First-principles data

TaVIr2 [P4/mmm]
functional: r²SCAN
dip position in the reflection spectrum: 590 nm
reflectance at the dip minimum: 49 %